Compound & Space group & Case & Functional & Remark & Result \\
\hline
HgSbP(11-20) & P3m1, #156 & 3.8 Å thick layer & DFT-PBEsol & - & mean nearest-neighbour distance 2.510 Å; distance between the top and bottom atomic planes of the slab 2.237 Å; minimum interatomic distance 2.480 Å \\
InCaO₂Cl(1 0 0) & C2/m, #12 & 5.4 Å thick layer & DFT-HSE06 & - & mean nearest-neighbour distance 2.229 Å; distance between the top and bottom atomic planes of the slab 3.913 Å; minimum interatomic distance 2.073 Å \\
Zn₅PdPt₄(1 1 0) & P4/mmm, #123 & 6.0 Å thick layer & DFT-r2SCAN & - & mean nearest-neighbour distance 2.617 Å; distance between the top and bottom atomic planes of the slab 4.232 Å; minimum interatomic distance 2.571 Å \\
ordered HgSe₀.₄Te₀.₆(1 0 0) & I-4m2, #119 & 9.0 Å thick layer & DFT-r2SCAN & - & mean nearest-neighbour distance 2.686 Å; distance between the top and bottom atomic planes of the slab 7.723 Å; minimum interatomic distance 2.602 Å \\
AgSeO₃ & P-1, #2 & freestanding sheet, 1 layer thick & rev-vdW-DF2 & - & mean nearest-neighbour distance 1.826 Å; thickness d from the bottommost to the topmost atom 5.855 Å; length of lattice vector a 3.741 Å; b lattice parameter 5.634 Å \\
Ni₂PtSc₃(1 0 1) & P4/mmm, #123 & 12.0 Å thick layer & DFT-r2SCAN & - & mean nearest-neighbour distance 2.662 Å; distance between the top and bottom atomic planes of the slab 10.91 Å; minimum interatomic distance 2.498 Å \\
PbMnTeO₆(11-20) & P312, #149 & 10.2 Å thick layer & DFT-HSE06 & not the ground state & mean nearest-neighbour distance 1.907 Å; distance between the top and bottom atomic planes of the slab 9.836 Å; minimum interatomic distance 1.696 Å \\
V3Cr & Immm & (010) surface, 6.2 Å film & DFT-r2SCAN & - & mean nearest-neighbour distance 2.468 Å; distance between the top and bottom atomic planes of the slab 4.148 Å; minimum interatomic distance 2.453 Å \\
IrCaB(1 0 0) & C2/m, #12 & 10.5 Å thick layer & DFT-r2SCAN & - & mean nearest-neighbour distance 2.293 Å; distance between the top and bottom atomic planes of the slab 9.030 Å; minimum interatomic distance 1.950 Å \\
AuInSb & F-43m & (110) surface, 11.8 Å film & DFT-r2SCAN & - & mean nearest-neighbour distance 2.839 Å; distance between the top and bottom atomic planes of the slab 9.885 Å; minimum interatomic distance 2.741 Å \\
AlZr₄(0 0 1) & I4/m, #87 & 8.5 Å thick layer & DFT-r2SCAN & - & mean nearest-neighbour distance 2.950 Å; distance between the top and bottom atomic planes of the slab 6.379 Å; minimum interatomic distance 2.927 Å \\
TlSbO₄(1 0 0) & Cmmm, #65 & 13.7 Å thick layer & DFT-PBEsol & - & mean nearest-neighbour distance 2.024 Å; distance between the top and bottom atomic planes of the slab 13.43 Å; minimum interatomic distance 1.916 Å \\
Pt3NiAl5 & P3m1 & (11-20) surface, 6.2 Å film & DFT-r2SCAN & - & mean nearest-neighbour distance 2.438 Å; distance between the top and bottom atomic planes of the slab 4.485 Å; minimum interatomic distance 2.387 Å \\
Cr2As & P4/nmm & (100) surface, 10.5 Å film & DFT-PBEsol & doubtful & mean nearest-neighbour distance 2.379 Å; distance between the top and bottom atomic planes of the slab 9.213 Å; minimum interatomic distance 2.270 Å \\
NaTl2CrCl6 & P-3m1 & (10-10) surface, 11.9 Å film & DFT-HSE06 & - & mean nearest-neighbour distance 2.553 Å; distance between the top and bottom atomic planes of the slab 10.01 Å; minimum interatomic distance 2.334 Å \\
MnRhP & Pnma & (001) surface, 3.5 Å film & DFT-PBEsol & - & mean nearest-neighbour distance 2.318 Å; distance between the top and bottom atomic planes of the slab 2.119 Å; minimum interatomic distance 2.250 Å \\